DFT results

Mg₂NiPt [No. 225] was studied in r2SCAN, where its volume per atom equals 14.7 Å³/atom. PuH2Cl6 [C2/c] was studied in r2SCAN+rVV10, where its volume per atom equals 25.0 Å³/atom. V₄GaSnC₂ [No. 187] was studied in r2SCAN, where its volume per atom equals 12.6 Å³/atom. Within r2SCAN+rVV10, MgBi₃ [No. 44] is found to have a volume per atom of 30.0 Å³/atom. Within r2SCAN, Fe2Pt9Ag [P4/mmm] is found to have a volume per atom of 15.0 Å³/atom. TmCoC2 [Amm2] was studied in r2SCAN, where its volume per atom equals 11.4 Å³/atom. Au12Zn3Al [P4/mmm] was studied in r2SCAN, where its volume per atom equals 16.7 Å³/atom. Within r2SCAN, ScMn₂Co₉ [No. 166] is found to have a volume per atom of 12.6 Å³/atom.